At the DFT-r2SCAN level, V_Ir at the fcc Ir(100) surface (bulk-terminated surface) (remark: this method missed its lab check on pure metals' adatoms) shows a migration barrier of 1.55 eV and an activation energy of diffusion, formation plus migration of 2.22 eV.
At the DFT-r2SCAN level, an adsorbed Al atom on fcc-Al(210) (bulk-terminated surface) (remark: this method missed its lab check; this ideal face wouldn't be stable in equilibrium) shows a migration barrier (along [001]) of 0.62 eV and a migration barrier (across [001]) of 0.79 eV.
At the DFT-HSE06 level, W interstitial migration in hexagonal lanthanum sesquioxide (path: the lowest for long-range travel within one plane, charge +2) (remark: not checked against measurements) shows a migration barrier of 2.29 eV, a migration volume (positive if pressure raises the barrier) of 28.6 Å³, a slope of the migration barrier with tensile biaxial strain in the (001) plane of -11 meV/%, a slope of the migration barrier with tensile strain under uniaxial stress along [100] (minimum over orientations) of -127 meV/% and a slope of the migration barrier with tensile strain under uniaxial stress along [100] (maximum over orientations) of 85 meV/%.
According to RPBE, the Ca vacancy on Ca-terminated C15 Al2Ca(100) (ideal cut, lowest-energy termination) (remark: the same calculation in r2SCAN missed its lab check on pure metals' adatoms; this ideal face wouldn't be stable in equilibrium) has a migration barrier (along the slower of two perpendicular surface axes) of 1.36 eV and a migration barrier (along the faster of two perpendicular surface axes) of 1.29 eV.
According to optB86b-vdW on r2SCAN geometries, vacancy-mediated migration of Co in TaC (tantalum(IV) carbide) [No. 225] (on the Ta sublattice, in a pair with one Ta vacancy) (remark: not checked against measurements; activation energies built on it missed their lab check) has a migration barrier (in all three dimensions) of 4.07 eV and a top of the highest hop in which the guest moves (above the lowest guest-vacancy pair) of 1.18 eV.
According to DFT-PBEsol, Ge migration by the interstitial mechanism in alpha-Al2O3 [R-3c] (path: the lowest for long-range travel, charge +4) (remark: not checked against measurements) has a migration barrier of 3.42 eV.
At the RPBE level, diffusion of the Si self-interstitial along the (011) twin boundary in C54 TiSi2 (axis convention a < b < c (shortest to longest)) (remark: not checked against measurements) shows a migration barrier (along [100]) of 0.64 eV, a migration barrier (along [01-1]) of 0.36 eV, a migration barrier in the easiest direction minus the bulk's of 0.28 eV and a migration barrier in the easiest direction minus the bulk's, plus the segregation energy of -0.90 eV.
According to RPBE, interstitial Sc in ScSi [Cmcm] (remark: the same calculation in r2SCAN missed its lab check on diffusion in compounds) has a migration barrier (along a) of 0.71 eV, an activation energy of diffusion, formation plus migration (along a, stoichiometric crystal at 300 °C) of 6.29 eV, a migration barrier (along b) of 1.51 eV, an activation energy of diffusion, formation plus migration (along b, stoichiometric crystal at 300 °C) of 7.09 eV, a migration barrier (along c) of 0.77 eV and an activation energy of diffusion, formation plus migration (along c, stoichiometric crystal at 300 °C) of 6.35 eV.
According to DFT-PBEsol, Si interstitial migration in c-diindium trioxide (path: the lowest for long-range travel, charge +4) (remark: not checked against measurements) has a migration barrier of 2.07 eV, a migration volume (positive if pressure raises the barrier) of -6.6 Å³, a slope of the migration barrier with tensile biaxial strain in the (001) plane (minimum over orientations) of -59 meV/%, a slope of the migration barrier with tensile biaxial strain in the (001) plane (maximum over orientations) of 155 meV/%, a slope of the migration barrier with tensile strain under uniaxial stress along [110] (minimum over orientations) of -41 meV/% and a slope of the migration barrier with tensile strain under uniaxial stress along [110] (maximum over orientations) of 145 meV/%.
At the DFT-r2SCAN level, Cu migration by the interstitial mechanism in monoclinic HfO2 [P21/c] (path: the lowest for long-range travel within one plane, charge +1) (remark: not checked against measurements) shows a migration barrier of 1.87 eV, a migration volume (positive if pressure raises the barrier) of 7.0 Å³, a slope of the migration barrier with tensile biaxial strain in the (001) plane of -117 meV/% and a slope of the migration barrier with tensile strain under uniaxial stress along [100] of -37 meV/%.
According to RPBE on r2SCAN geometries, Cu interstitial migration in W (wolfram) [No. 223] (remark: not checked against measurements; activation energies built on it missed their lab check) has a migration barrier (in all three dimensions) of 0.53 eV.
According to DFT-r2SCAN, Ni_i diffusion along the Σ3 (111)[1$\bar{1}$0] symmetric tilt boundary in NiAl (CsCl type) (remark: not checked against measurements) has a migration barrier (along [1-10]) of 1.99 eV, a migration barrier (along [11-2]) of 1.99 eV, a migration barrier in the easiest direction minus the bulk's of 1.77 eV and a migration barrier in the easiest direction minus the bulk's, plus the segregation energy of -1.90 eV.
At the RPBE level, the Al vacancy on Al-terminated θ-CuAl2(211) (most stable bulk-truncated termination) (remark: the same calculation in r2SCAN missed its lab check on pure metals' adatoms; this ideal face wouldn't be stable in equilibrium) shows a migration barrier (along [-111]) of 0.42 eV, an activation energy of diffusion, formation plus migration (along [-111], stoichiometric crystal at 300 °C) of 0.77 eV, a migration barrier (across [-111]) of 0.52 eV and an activation energy of diffusion, formation plus migration (across [-111], stoichiometric crystal at 300 °C) of 0.87 eV.
According to RPBE, $\mathrm{V_{Nb}}$-mediated $\mathrm{Ge_{Nb}}$ diffusion in body-centered cubic columbium (path: the lowest for long-range travel) (remark: an unconfirmed saddle) has a migration barrier of 0.56 eV.
According to optB86b-vdW on r2SCAN geometries, Al interstitial migration in TiN (titanium(III) nitride) [No. 225] (remark: not checked against measurements) has a migration barrier (in all three dimensions) of 1.85 eV and a solution energy at the highest saddle (against bulk Al) of 9.73 eV.
According to RPBE, a native Pd interstitial ($\mathrm{Pd_{i}}$) in Pd$_{2}$Al$_{3}$ [No. 164] (remark: the same calculation in r2SCAN missed its lab check on diffusion in compounds) has a migration barrier (in the basal plane) of 1.86 eV and an activation energy of diffusion, formation plus migration (in the basal plane, stoichiometric crystal at 300 °C) of 2.36 eV.
At the DFT-PBEsol level, a vacancy on the Si sublattice ($\mathrm{V_{Si}}$) in Ti$_{5}$Si$_{3}$ (pentatitanium trisilicide) [No. 193] (remark: the same calculation in r2SCAN missed its lab check on diffusion in compounds; a lower path may exist) shows a migration barrier (in the basal plane) of 4.03 eV and an activation energy of diffusion, formation plus migration (in the basal plane, stoichiometric crystal at 300 °C) of 6.19 eV.
At the optB86b-vdW on r2SCAN geometries level, Si migration by the vacancy mechanism in WC [P-6m2] (on W's site, paired with a vacancy of W) (remark: not checked against measurements; activation energies built on it missed their lab check) shows a migration barrier (within the (001) plane) of 3.59 eV, a upper bound on the migration barrier (in all three dimensions) of 4.23 eV and a top of the highest hop in which the guest moves (above the lowest guest-vacancy pair) of 0.58 eV.
At the optB86b-vdW on r2SCAN geometries level, Mo migration by the vacancy mechanism in Os [P63/mmc] (on Os's site, paired with a vacancy of Os) (remark: not checked against measurements) shows a migration barrier (within the (001) plane) of 3.08 eV, a upper bound on the migration barrier (in all three dimensions) of 3.22 eV and a solute-vacancy binding energy (positive if they attract) of -0.02 eV.
According to RPBE, the Si vacancy on Si-terminated A15 Mo3Si(210) (most stable bulk-truncated termination) (remark: the same calculation in r2SCAN missed its lab check on pure metals' adatoms; this ideal face wouldn't be stable in equilibrium) has a migration barrier (along [001]) of 2.18 eV and an activation energy of diffusion, formation plus migration (along [001], stoichiometric crystal at 300 °C) of 4.01 eV.
According to DFT-r2SCAN, vacancy-mediated migration of Si in Zr (zirconium) [No. 194] (on the Zr sublattice, in a pair with one Zr vacancy) (remark: not checked against measurements) has a migration barrier (within the (001) plane) of 1.26 eV, a upper bound on the migration barrier (in all three dimensions) of 1.37 eV, a top of the highest hop in which the guest moves (above the lowest guest-vacancy pair) of 1.26 eV and a solute-vacancy binding energy (positive if they attract) of 0.17 eV.
At the DFT-r2SCAN level, a native Si interstitial ($\mathrm{Si_{i}}$) in Ni$_{2}$Si (dinickel silicide) [No. 62] (remark: this method missed its lab check on diffusion in compounds; its lowest form is Si on Ni's site plus Ni interstitial) shows a migration barrier (along c) of 0.97 eV, an activation energy of diffusion, formation plus migration (along c, stoichiometric crystal at 300 °C) of 5.25 eV and a saddle-point energy relative to the unreconstructed defect (along c) of 0.43 eV.
At the DFT-PBEsol level, the Mo atom adsorbed on the (310) surface of bcc Mo (larger 156-site slab cell, bulk-terminated surface) (remark: the same calculation in r2SCAN missed its lab check) shows a migration barrier (along [001]) of 1.71 eV and a migration barrier (across [001]) of 2.29 eV.
According to optB86b-vdW on r2SCAN geometries, Pd migration by the vacancy mechanism in NiSi [Pnma] (on Si's site, paired with a vacancy of Si, axes b < a < c) (remark: not checked against measurements; an upper bound; activation energies built on it missed their lab check) has a migration barrier (along [010]) of 1.28 eV, a upper bound on the migration barrier (in all three dimensions) of 1.49 eV and a top of the highest hop in which the guest moves (above the lowest guest-vacancy pair) of 0.52 eV.
According to DFT-r2SCAN, diffusion of the Si self-interstitial along the coincidence interface of Si-terminated CoSi2(111) with Ru(0001) (7:13 lattice match, 5.2° rotation, strains of 2% and 2% in Ru) (remark: this method missed its lab check; an idealized interface; metastable, as the host can rebuild around the defect; the defect's lowest form includes an antisite, and might come apart) has a migration barrier (along [-101]) of 1.99 eV, a migration barrier (along [1-21]) of 1.99 eV, a migration barrier in the easiest direction minus the bulk's of -1.04 eV and a migration barrier in the easiest direction minus the bulk's, plus the segregation energy of -2.54 eV.
At the DFT-PBEsol level, F migration by the interstitial mechanism in rutile SnO2 [P42/mnm] (path: the lowest for long-range travel along one line, charge +1) (remark: not checked against measurements) shows a migration barrier of 1.39 eV.
According to DFT-r2SCAN, vacancy-mediated migration of Cu in W$_{2}$C (tungsten hemicarbide) [No. 162] (on the W sublattice, in a pair with one W vacancy) (remark: not checked against measurements; activation energies built on it missed their lab check) has a migration barrier (along [001]) of 2.79 eV, a upper bound on the migration barrier (in all three dimensions) of 3.02 eV and a top of the highest hop in which the guest moves (above the lowest guest-vacancy pair) of 2.47 eV.
At the RPBE level, the Al vacancy on Al-terminated Cmmm Al2Ti(110) (ideal cut, lowest-energy termination, with the a axis shorter than b) (remark: the same calculation in r2SCAN missed its lab check on pure metals' adatoms; uses lower magnetic states in which it wasn't relaxed; this ideal face wouldn't be stable in equilibrium) shows a migration barrier (along [001]) of 0.32 eV, an activation energy of diffusion, formation plus migration (along [001], stoichiometric crystal at 300 °C) of 0.47 eV, a migration barrier (across [001]) of 1.47 eV and an activation energy of diffusion, formation plus migration (across [001], stoichiometric crystal at 300 °C) of 1.63 eV.
According to RPBE on r2SCAN geometries, Au migration by the interstitial mechanism in TiC [Fm-3m] (remark: not checked against measurements) has a migration barrier (in all three dimensions) of 4.14 eV, a solution energy at the highest saddle (against bulk Au) of 11.35 eV, an energy of the true interstitial above the lowest form, where it takes a host atom's site of 3.73 eV and a migration barrier as a true interstitial, never resting on a host atom's site of 0.75 eV.
At the DFT-PBEsol level, Ge interstitial migration in zincblende gallium monoarsenide (path: the lowest for long-range travel, charge +2) shows a migration barrier of 1.41 eV.
According to DFT-PBEsol, $\mathrm{V_{Ga}}$-mediated $\mathrm{Ge_{Ga}}$ diffusion in monoclinic gallium sesquioxide (path: the lowest for long-range travel along one line, charge -2) (remark: not checked against measurements) has a migration barrier of 2.80 eV, a migration volume (positive if pressure raises the barrier) of -3.6 Å³, a slope of the migration barrier with tensile biaxial strain in the (001) plane of -9 meV/% and a slope of the migration barrier with tensile strain under uniaxial stress along [100] of 104 meV/%.
At the RPBE level, the Y vacancy on Al/Y-terminated D019 Al3Y(10-10) (most stable bulk-truncated termination) (remark: the same calculation in r2SCAN missed its lab check on pure metals' adatoms; a lower path may exist) shows a migration barrier (along [001]) of 2.17 eV and an activation energy of diffusion, formation plus migration (along [001], stoichiometric crystal at 300 °C) of 2.86 eV.